Calculated properties

SiO adsorbed on the Mo(111) surface / detailed balance with unit sticking on RPBE//rev-vdW-DF2 (remark: the same calculation in rev-vdW-DF2 missed its lab check on binding energies) / log10 of the desorption rate constant in s⁻¹ (200 °C): -21.7 / log10 of the desorption rate constant in s⁻¹ (300 °C): -15.1 / log10 of the desorption rate constant in s⁻¹ (400 °C): -10.4
(100)-(2×1) Si0.5Ge0.5 with one H on each dimer atom, etch step (*Ge)2(*SiH)GeH + HF(g) + H2O(g) → (*Ge)2(*SiH)GeF + H2(g) + H2O(g) (HF replacing H, with H2O as the proton's relay), surface unit cell of 1.22 nm² / transition-state theory on ωB97M-V//r2SCAN+rVV10 with a CCSD(T) cluster correction (remark: r2SCAN+rVV10 missed its lab check on barriers; one random arrangement of the alloy) / log10 of the rate constant of crossing the barrier in s⁻¹ (from the adsorbed state, 25 °C): -19.1 / log10 of the rate constant of crossing the barrier in s⁻¹ (from the adsorbed state, 250 °C): -5.5 / log10 of the rate constant of crossing the barrier in s⁻¹ (from the adsorbed state, 600 °C): 1.7
an interstitial H2 molecule in amorphous In-Ga-Zn oxide (In:Ga:Zn = 2:2:1), mean over sites beside voids / HSE06 (relaxed in HSE06) + transition-state theory with r2SCAN prefactors (remark: a learned potential made the glass; not checked against measurements) / log10 of the lowest-barrier hop's rate per second (charge 0, H2 moves to another place, at 100 °C): 2.6 / log10 of the lowest-barrier hop's rate per second (charge 0, H2 moves to another place, at 250 °C): 5.5 / log10 of the lowest-barrier hop's rate per second (charge 0, H2 moves to another place, at 400 °C): 7.0
reaction Zn(C2H5)(hfac)* → Zn(hfac)* + C2H5* on Ir(111), hfac: hexafluoroacetylacetonate / rev-vdW-DF2 (remark: this method missed its lab check) / activation barrier from the adsorbed reactant: 0.13 eV / energy of the transition state relative to the gas-phase reactant: -2.45 eV
layered Ruddlesden-Popper perovskite Sr2TiO4, (001) film, +0.5% epitaxial strain, I4/mmm phase, ideal RP cell axes, a ≤ b / PBEsol on r2SCAN+rVV10 geometries (remark: not checked against measurements) / mean Born effective charge of Sr along a: 2.37 e / mean Born effective charge of Sr along b: 2.37 e / mean Born effective charge of Sr along c: 2.72 e / mean Born effective charge of Ti along a: 6.97 e / mean Born effective charge of Ti along b: 6.97 e / mean Born effective charge of Ti along c: 5.20 e
rutile modification of TiO2, (101) film strained 25% of the way to the lattice of IrO2, space group P21/c, the ideal rutile cell's axes / r2SCAN+rVV10 (remark: this method missed its lab check; r2SCAN+rVV10 missed a lab check of how strain shifts anatase's soft mode; undoped rutile TiO2 comes out much too soft) / soft-mode frequency along a: 110 cm-1 / soft-mode frequency along b: 119 cm-1 / soft-mode frequency along c: 110 cm-1 / soft-mode share of the ionic permittivity along a: 0.44 / soft-mode share of the ionic permittivity along b: 0.98 / soft-mode share of the ionic permittivity along c: 0.59
vacuum-separated HfO2 (001) slab containing 4 cation planes and constructed from the tetragonal structure (space group P42/nmc), indexed using lattice constants 3.6 × 3.6 × 5.2 Å, uncoated, variable-cell relaxation in plane, as-cut area basis / r2SCAN on r2SCAN+rVV10 geometries (remark: not checked against measurements) / energy of the crystal that it was cut from relative to the bulk monoclinic (P21/c) phase: 147.5 meV per cation
α-cristobalite SiO2(101) with 4.9 single silanols per nm², etch step (*O)3Si(SH) + HF(g) + H2O(g) → (*O)3SiF + H2O(g) + H2S(g) (HF replacing SH, with H2O as the proton's relay), 1.63 nm² cell / transition-state theory on HSE06-D3(BJ)//r2SCAN+rVV10 with a ωB97M-V cluster correction (remark: r2SCAN+rVV10 missed its lab check on barriers) / log10 of the rate constant of crossing the barrier in s⁻¹ (from the adsorbed state, 25 °C): -10.1 / log10 of the rate constant of crossing the barrier in s⁻¹ (from the adsorbed state, 250 °C): -1.0 / log10 of the rate constant of crossing the barrier in s⁻¹ (from the adsorbed state, 600 °C): 3.8
Ti on Hf's site in a stack of amorphous HfO2 and amorphous SiO2 between TiN(001) electrodes with 1.7 more O per nm², 2.1 Å from the outermost electrode plane at interface 1 (with a-HfO2), site bonded to 1 N and 6 O, 8.6×10¹³ cm⁻² / r²SCAN (remark: one site in one model; includes a wider rearrangement of the stack; only its sign was checked against measurements) / shift of the electron barrier (positive if the effective work function rises): -0.02 eV
one Ru atom on free-standing pristine monolayer h-BN, at 2% biaxial tension / HSE06+rVV10 on r2SCAN+rVV10 geometries (remark: not checked against measurements) / barrier to pass through the sheet from where it lands: 5.69 eV
HfO2 with the monoclinic P21/c structure and 12.5% cationic substitution by Ce, epitaxially strained to the (111) plane of the polar phase at +2% biaxial strain, in its own lowest-energy orientation, single Hf28Ce4O64 SQS / r2SCAN+rVV10 / effective coordination number of Ce: 6.6 / mean bond length of Ce: 2.251 Å / effective coordination number of Hf: 6.7 / mean bond length of Hf: 2.131 Å / effective coordination number of O: 3.3 / mean bond length of O: 2.139 Å
magnesium-doped ZrO2 in the polar Pca2_1 phase, Mg on 3.12% of cation sites with compensating V_O on 1.56% of O sites, epitaxially strained to the (001) plane of the polar phase at 0% biaxial strain, in its own lowest-energy orientation, single Zr31MgO63 SQS / GGA-PBEsol (remark: not checked against measurements) / shortest edge of the pseudocubic cell: 5.049 Å / middle edge of the pseudocubic cell: 5.081 Å / longest edge of the pseudocubic cell: 5.248 Å